At the optB88-vdW//r²SCAN+rVV10 level, the reaction Co(CO)3(NO) → Co(CO)2(NO)* + CO at a full inhibitor layer of (dimethylamino)trimethylsilane (bound by SiMe3(NMe2) + H* → SiC3H9* + C2H7N; 0.7 per nm²) on methylated amorphous SiO2 (a model of SiOCH), with 2.8 Si-CH3 and 1.4 OH per nm² (1.45 nm² cell) (remark: not checked against measurements; from a constrained structure, not a true saddle; one patch of a glass that a learned potential made; the slab may have a lower form) shows an E_TS − E(separated reactants) of 0.66 eV, a transition-state energy relative to the adsorbed state of 1.39 eV and a change in transition-state energy on inhibition, inhibited minus uninhibited, most favourable site on each surface of -0.14 eV.

At the rev-vdW-DF2//r²SCAN+rVV10 level, (cyclopentadienyl)tris(dimethylamido)hafnium adsorbed on a full inhibitor layer of 1-hexyne (bound by BuCCH + OH* → C6H9* + H2O; 5.0 per nm²), less one molecule per cell, on amorphous HfO2 with 6.7 OH per nm² (1.19 nm² cell) (remark: not checked against measurements; one patch of a glass that a learned potential made) shows an energy change on adsorption of the intact molecule (negative if bound) of -0.69 eV.

At the transition-state theory on rev-vdW-DF2//r²SCAN+rVV10 level, the reaction [C2H4S2]H* + Hf(NMe2)4 → [C2H4S2]Hf(NMe2)3* + HNMe2 (Hf(NMe2)4 = tetrakis(dimethylamido)hafnium) at a full inhibitor layer of 1,2-ethanedithiol (bound by ethanedithiol → C2H5S2* + ½ H2; 3.2 per nm²), less one molecule per cell, on clean (0001) facet of Ru (10 Pa gas pressure, 1.57 nm² cell) (remark: not checked against measurements; with estimated vibrations) shows an Arrhenius E_a of the reaction from the adsorbed state at 250 °C of 0.13 eV, a decadic logarithm of the rate coefficient in s⁻¹ for reaction out of the adsorbed state at 250 °C of 7.3, a log10 of the back-reaction rate constant in s⁻¹ at 250 °C of 2.1, an Arrhenius desorption energy E_des of the gaseous product, T = 250 °C of 0.57 eV, a common logarithm of k_des in s⁻¹ for the volatile product at 250 °C of 12.6 and a base-10 logarithm of the reactive sticking coefficient, 250 °C of -3.7.

According to transition-state theory on optB88-vdW//r²SCAN+rVV10, the reaction MoCl5 → MoCl4* + Cl* at a full inhibitor layer of benzaldehyde (bound by benzaldehyde → benzaldehyde*; 2.2 per nm²), less one molecule per cell, on pristine (100) surface of TiN (10 Pa gas pressure, 1.78 nm² cell) (remark: not checked against measurements; an unconfirmed saddle; its electronic state is in doubt; other bonds change too; the inhibitors move aside, over an unknown barrier; the product can fall back, so it assumes a further step that takes 1 s; with estimated vibrations) has a lg(r_net / s⁻¹) per site, competing pathways excluded, T = 250 °C of 0.7, a lg(r_net / s⁻¹) per site, competing pathways excluded, T = 400 °C of 0.7 and a lg(r_net / s⁻¹) per site, competing pathways excluded, T = 550 °C of 0.7.